Simulation summary

| crystal | space group | system | functional | remark | defect formation energy [eV] |
|---|---|---|---|---|---|
| Ga2SiO5 | Pnma | neutral Si self-interstitial (Si(i)), 32-atom host supercell, chemical potentials taken from the elemental phases | DFT (PBE) | - | 4.20 |
| ZrCdSb2 | P3m1 | neutral Sb self-interstitial (Sb(i)), 36-atom host supercell, chemical potentials taken from the elemental phases | PET-OMat-S+D3(BJ) (machine-learned potential) | - | 0.22 |
| HfSn2S5Se | P3m1 | neutral Hf-on-Sn antisite (next to 6 S), 36-atom cell, from the pure elements | optB88-vdW | doubtful: it includes the strain energy of another functional's geometry | -3.61 |
| beta-Nb2N | P-31m | neutral Nb vacancy (V(Nb)), 27-atom host supercell, N-rich regime | MACE-MPA-0 (machine-learned potential) | - | 1.24 |
| Ge2SSe | Cm | neutral Ge interstitial, 36-atom cell, from the pure elements | DFT (PBE) | doubtful: it includes the strain energy of another functional's geometry | 2.82 |
| α-PbO2-type GeO2 | Pbcn | neutral O vacancy, 24-atom cell, O-rich | SevenNet-0 (machine-learned potential) | - | 4.43 |
| GeSi2N4 | P21/m | neutral N vacancy (V(N)) (site 3 of 4), 28-atom host supercell, chemical potentials taken from the elemental phases | SevenNet-l3i5 (machine-learned potential) | - | 3.86 |
| Cr3Si-type Nb3Sb | - | neutral Sb vacancy (V(Sb)), 32-atom host supercell, Nb-rich regime | SevenNet-0 (machine-learned potential) | - | 2.13 |
| Ge5Si9 | Cm | neutral Si vacancy (site 5 of 9), 42-atom cell, Si-rich | r2SCAN meta-GGA | doubtful: it includes the strain energy of another functional's geometry | 3.32 |
| ZnMgGe2O6 | R3 | neutral Ge vacancy (V(Ge)) (site 1 of 2), 40-atom host supercell, chemical potentials taken from the elemental phases | DFT (PBEsol) | - | 10.63 |
| Ir2TiHfSi4 | Pm | neutral Hf vacancy (V(Hf)), 32-atom host supercell, chemical potentials taken from the elemental phases | DFT-LDA | doubtful: it includes the strain energy of another functional's geometry | 1.57 |
| ReMo | R-3m | neutral Mo vacancy (V(Mo)), 32-atom host supercell, Mo-rich regime | PET-OMAD-S (machine-learned potential) | - | 2.56 |
| GaIn2P3 | P3m1 | neutral Ga vacancy (V(Ga)), +0.5% equibiaxial strain in (0001) ∥ cubic {111}, supercell size: 24 atoms, pure elemental reservoirs | DFT (PBEsol) | doubtful | 4.01 |
| Mg2GeHfO6 | R3 | neutral Mg vacancy (V(Mg)) (site 2 of 2), 40-atom host supercell, chemical potentials taken from the elemental phases | r2SCAN+rVV10 | doubtful: it includes the strain energy of another functional's geometry | 9.63 |
| Cu2LaGe2 | I4/mmm | neutral Ge vacancy (V(Ge)), 25-atom host supercell, chemical potentials taken from the elemental phases | PET-OMAD-S (machine-learned potential) | - | 1.71 |
| NiN2O6 | Pa-3 | neutral Ni vacancy, 36-atom cell, from the pure elements | LAK | doubtful: it includes the strain energy of another functional's geometry | 6.03 |